Computed values

formula  space group  theory  formation energy per atom [eV per atom]
Zn₃Rb₃H₂F₇  Pmmm  r²SCAN+rVV10  -2.24
LiScMg2Sn2  P-4m2  DFT-r2SCAN  -0.41
RhThH₆  F4̄3m  DFT-r2SCAN  -0.41
In₃BiO₆  R3  DFT-r2SCAN  -1.65
MgNaSb  Pnma  HSE06+D3  -0.64
ScTiB2C  R3m  DFT-r2SCAN  -0.88
Ga₂CaN₂  P6₃/mmc  DFT-HSE06  -0.64
Mg(N3)2  P-3m1  r²SCAN+rVV10  0.04
KNaB2O4  C2  DFT-r2SCAN  -2.43
BeNbB  Immm  DFT-r2SCAN  -0.66
Mo₂La₃N₆  I4/mmm  DFT-r2SCAN  -1.25
RhThGe₃  I4mm  DFT-r2SCAN  -0.69
Bi₇PdNa₈Sb₂  Pmma  r²SCAN+rVV10  -0.36
Ir₄K₂BP₃  P4mm  DFT-r2SCAN  -0.62
Sc₂GaO₆B  C2/m  DFT-PBEsol  -2.92
K2PtAs2  Cmcm  r²SCAN+rVV10  -0.60
Sn₄Ni₄LiGe  P3m1  DFT-r2SCAN  -0.20
CuBaSi₂As₃  P6̄2m  DFT-r2SCAN  -0.39
Sc₆PtBr₁₀  P1̄  r²SCAN+rVV10  -1.75
WLiRbO₄  P31c  DFT-r2SCAN  -2.40
CaCu4As2  R-3m  r²SCAN+rVV10  -0.41
Os₃NaO₉  P3̄m1  DFT-r2SCAN  -1.19
Li6Ir7Al16  Fm-3m  DFT-r2SCAN  -0.77
ZnAuLi₆  Fm3̄m  DFT-r2SCAN  -0.20
SnCuAcSe₃  Cmcm  r²SCAN+rVV10  -1.14
Bi₂Mn₂Mg  P3̄m1  r²SCAN+rVV10  -0.03
La₂I  P3̄m1  DFT-r2SCAN  -0.76
Th₂CuN₃  R3̄m  DFT-r2SCAN  -1.36
KF₃  I4/mcm  DFT-r2SCAN  -1.55
BiInMgH  P4/nmm  DFT-r2SCAN  -0.08
TlHg₆Tm  P6̄m2  DFT-r2SCAN  -0.17
potassium dichloroiodate(I)  P6₃/mmc  DFT-PBE  -1.10